DFT results

| compound | case | theory | remark | activation energy (Ea) relative to the adsorbed reactant state [eV] |
|---|---|---|---|---|
| reaction Mo((CH3)3CN)2(N(CH3)2)2* → Mo((CH3)3CN)(N(CH3)2)2* + (CH3)3CN* on Mo(110) precovered with 3.4 C2H5 per nm² | cell cross-section 1.75 nm^2 | rev-vdW-DF2 | this method missed its lab check on clean surfaces' barriers; the layer rearranges into a higher form than its reference, and a lower one may exist | 0.67 |